crystal	case	method	remark	result
amorphous InGaZnO4 (a-InGaZnO4)	O atom (bonded to 3 In and 1 Ga; to 2 In and 1 Ga without the defect; 2.62 Å from the defect) at an O vacancy holding two H (charge +2; as one H on metal and a hydroxyl; the missing O was bonded to 3 In and 1 Zn; nearest metals In at 2.0 Å, In at 2.3 Å, In at 2.4 Å, Zn at 2.4 Å and Zn at 3.0 Å)	LAK on r2SCAN geometries	such values missed their lab check; a learned potential made the glass	NQCC C_Q for ¹⁷O 2.31 MHz
amorphous indium gallium zinc oxide with an atomic ratio of In:Ga:Zn = 3:1:2	O atom (bonded to 1 In, 1 Ga and 1 Zn at 1.80 to 2.05 Å), defect-free, melt-quenched sample 5	DFT (r2SCAN)	such values missed their lab check; a learned potential made the glass	NQCC C_Q for ¹⁷O 5.38 MHz; quadrupolar asymmetry 0.67
amorphous oxide of In and Zn in the atomic ratio 1:3	O atom (bonded to 4 Zn; 2.55 Å from the defect) at interstitial H (charge -1; as H on metal; nearest metals Zn at 1.7 Å, Zn at 1.7 Å, Zn at 2.6 Å, Zn at 2.6 Å and Zn at 2.7 Å)	DFT (r2SCAN)	such values missed their lab check; a learned potential made the glass; usually not the lowest form at this charge	NQCC C_Q for ¹⁷O -1.33 MHz; quadrupolar asymmetry 0.75
amorphous oxide of In and Ga in the atomic ratio 1:5	O atom (bonded to 3 Ga; 2.38 Å from the defect) at interstitial H (charge +1; as a hydroxyl; nearest metals Ga at 2.3 Å, Ga at 2.4 Å, Ga at 2.5 Å, Ga at 2.8 Å and Ga at 3.4 Å)	DFT (r2SCAN)	such values missed their lab check; a learned potential made the glass; includes a lasting rearrangement of the glass	NQCC C_Q for ¹⁷O 4.96 MHz; quadrupolar asymmetry 0.64
amorphous oxide of In and Zn in the atomic ratio 1:5	O atom (bonded to 1 In and 3 Zn at 1.92 to 2.13 Å) (the lower in coupling of 2 such), defect-free, melt-quenched sample 2	LAK on r2SCAN geometries	such values missed their lab check; a learned potential made the glass; the sign means little, as η is near 1	NQCC C_Q for ¹⁷O -1.27 MHz
amorphous In-Ga-Zn oxide (In:Ga:Zn = 1:3:2)	O atom (bonded to 2 In and 1 Ga at 1.81 to 2.18 Å), defect-free, quenched sample 2	r2SCAN with semicore states	such values missed their lab check; a learned potential made the glass	NQCC C_Q for ¹⁷O 3.66 MHz
amorphous In-Ga-Zn oxide (In:Ga:Zn = 4:1:1)	O atom (bonded to 4 In at 2.10 to 2.23 Å), defect-free, quenched sample 2	LAK on r2SCAN geometries	such values missed their lab check; a learned potential made the glass; the sign means little, as η is near 1	NQCC C_Q for ¹⁷O -2.51 MHz
amorphous indium gallium zinc oxide with an atomic ratio of In:Ga:Zn = 2:1:1	O atom (bonded to 3 In and 1 Zn at 1.96 to 2.32 Å), defect-free, melt-quenched sample 6	DFT (r2SCAN)	such values missed their lab check; a learned potential made the glass	NQCC C_Q for ¹⁷O 2.29 MHz; quadrupolar asymmetry 0.57
amorphous In-Ga-Zn oxide (In:Ga:Zn = 1:1:4)	O atom (bonded to 1 Ga and 3 Zn; 3.91 Å from the defect) at interstitial H (charge +1; as a hydroxyl; nearest metals Zn at 2.3 Å, Zn at 2.5 Å, Zn at 2.5 Å, In at 2.6 Å and Ga at 2.7 Å)	HSE06 on r2SCAN geometries	such values missed their lab check; a learned potential made the glass	NQCC C_Q for ¹⁷O -2.99 MHz
amorphous oxide of Ga and Zn in the atomic ratio 1:2	O atom (bonded to 2 Ga and 2 Zn; 3.36 Å from the defect) at an O vacancy (charge +2; the missing O was bonded to 2 Ga and 2 Zn; nearest metals Zn at 1.6 Å, Zn at 2.1 Å, Ga at 2.4 Å, Ga at 2.9 Å and Zn at 3.1 Å)	HSE06 on r2SCAN geometries	such values missed their lab check; a learned potential made the glass; includes a lasting rearrangement of the glass	NQCC C_Q for ¹⁷O -2.66 MHz
amorphous indium gallium zinc oxide with an atomic ratio of In:Ga:Zn = 2:1:2	O atom (bonded to 1 In, 1 Ga and 1 Zn at 1.83 to 2.28 Å), defect-free, melt-quenched sample 4	r2SCAN with semicore states	such values missed their lab check; a learned potential made the glass	NQCC C_Q for ¹⁷O 4.59 MHz
amorphous oxide of In and Ga in the atomic ratio 1:1	O atom (bonded to 1 In and 2 Ga; 3.74 Å from the defect) at interstitial H (charge +1; as a hydroxyl; nearest metals Ga at 2.4 Å, In at 2.6 Å, In at 2.6 Å, In at 2.9 Å and In at 3.2 Å)	HSE06 on r2SCAN geometries	such values missed their lab check; a learned potential made the glass	NQCC C_Q for ¹⁷O 3.58 MHz
amorphous oxide of Ga and Zn in the atomic ratio 1:5	O atom (bonded to 1 Ga and 3 Zn; 3.51 Å from the defect) at an O vacancy (charge 0; the missing O was bonded to 1 Ga and 2 Zn; nearest metals Ga at 1.6 Å, Zn at 1.7 Å, Zn at 2.4 Å, Zn at 2.8 Å and Zn at 2.8 Å)	DFT (r2SCAN)	such values missed their lab check; a learned potential made the glass	NQCC C_Q for ¹⁷O -3.69 MHz; quadrupolar asymmetry 0.43
amorphous oxide of In and Ga in the atomic ratio 2:1	O atom (bonded to 1 In and 2 Ga; 3.72 Å from the defect) at interstitial H (charge -1; as a hydroxyl; nearest metals Ga at 2.4 Å, In at 2.6 Å, In at 2.6 Å, Ga at 2.8 Å and In at 2.9 Å)	DFT (r2SCAN)	such values missed their lab check; a learned potential made the glass; metals trap two of the electrons, and in HSE06 such forms are almost never as stable as charge +1	NQCC C_Q for ¹⁷O 5.16 MHz; quadrupolar asymmetry 0.47
amorphous indium gallium zinc oxide with an atomic ratio of In:Ga:Zn = 1:3:6	O atom (bonded to 1 Ga and 2 Zn at 1.79 to 2.00 Å), defect-free, melt-quenched sample 2	LAK on r2SCAN geometries	such values missed their lab check; a learned potential made the glass	NQCC C_Q for ¹⁷O 4.65 MHz
amorphous oxide of In and Zn in the atomic ratio 2:1	O atom (bonded to 3 In at 2.06 to 2.15 Å), defect-free, melt-quenched sample 1	LAK on r2SCAN geometries	such values missed their lab check; a learned potential made the glass	NQCC C_Q for ¹⁷O 4.56 MHz